Computed values

Calculations on silver scandium tin sulfide (AgScSnS₃) (Cmcm, #63) with r2SCAN yield a K_0 of 46 GPa.

Calculations on yttrium palladium arsenide (YPd₄As₂) (P4₂/mnm, #136) with r2SCAN yield a calculated electronic band gap of 0.0 eV.

Calculations on CaFe₂SiP (I4mm, #107) with r2SCAN yield a total magnetic moment per atom of 1.0 μ_B/atom.

Calculations on YMg₂Pd intermetallic (Cmcm, #63) with r2SCAN yield a color coordinate L* of 85, a CIELAB a* (+ red, − green) of 0.00, a b* of 1 and a C* (CIELAB color) of 1.

With r2SCAN, we obtain for AgCrGeSe₃ (Cmcm, #63) a K_0 of 48 GPa.

With HSE06, we obtain for C₂₆H₂₄N₂O₁₀S₂Zn (P1̄, #2) a calculated electronic band gap of 3.6 eV.

With r2SCAN, we obtain for magnesium niobium oxide (MgNb₄O₁₀) (P1, #1) an elastic constant C44 of 75.4 GPa, an elastic constant C55 of 78.9 GPa, an elastic constant C66 of 102 GPa, an elastic constant C14 of 17.9 GPa, an elastic constant C15 of -4.9 GPa and an elastic constant C16 of -0.9 GPa.

With r2SCAN, we obtain for Mg₄MnPt₁₅ intermetallic (P4/mmm, #123) an E_f of -0.6 eV/atom.

Calculations on C7H2NBr3 (P21/m) with HSE06 yield a calculated electronic band gap of 4.0 eV.

Calculations on WRhPt4 (Pmmm) with r2SCAN yield a ⟨V_Bader⟩(W) of 12.7 Å3, a ⟨V_Bader⟩(Rh) of 13.8 Å3 and a ⟨V_Bader⟩(Pt) of 15.9 Å3.

With r2SCAN, we obtain for RhIr (I41/amd) an imaginary dielectric function ε_2 (interband only) at 0.5 eV of 225, an imaginary dielectric function ε_2 (interband only) at 0.75 eV of 88, an imaginary dielectric function ε_2 (interband only) at 1 eV of 56, an imaginary dielectric function ε_2 (interband only) at 1.25 eV of 48, an imaginary dielectric function ε_2 (interband only) at 1.5 eV of 46 and an imaginary dielectric function ε_2 (interband only) at 2 eV of 37.

With r2SCAN, we obtain for thallium indium fluoride (TlIn₂F₇) (Cmmm, #65) a r2SCAN band gap before spin-orbit correction of 4.36 eV.

Calculations on LaMn2Pt3 (P6/mmm) with r2SCAN yield a spontaneous magnetization of 0.88 T and a spin polarization at E_F of -20 %.

Calculations on NaNiScF6 (P-31c) with r²SCAN+U yield a ΔE_hull of 35 meV per atom and a volumetric mass density of 3.39 g/cm^3.

Calculations on Gd3Al5O12 (Ia-3d) with HSE06 yield a calculated electronic band gap of 6.0 eV. When Gd3Al5O12 (Ia-3d) is measured, the optical gap is 5.87 eV (garnet, UV/vis absorption).

Calculations on YNbPt₂Sn₂ intermetallic (Pmn2₁, #31) with r2SCAN yield a m_h* (∥ a) of 0.47 m_0, a m*_h,∥c of 1.1 m_0 and a hole mass along the b-axis of 6.1 m_0.